Computed values

Within SOGGA, ZrCu$_2$Ni$_2$Ga [Imm2, #44] (remark: doubtful: the cell and its end members may not have kept one structure) is found to have a ΔH$_{mix}$ relative to ZrNi$_4$Ga (F$\bar{4}$3m) and ZrCu$_4$Ga (F$\bar{4}$3m) of -18.43 meV/atom.